Computed values

- HfZr2N in Cmc21, element: Zr: r2SCAN, with a core hole mean Zr 3d5/2 core-level binding energy from core-hole calculations 178.69 eV, span of 3d5/2 XPS binding energies over all zirconium sites 0.01 eV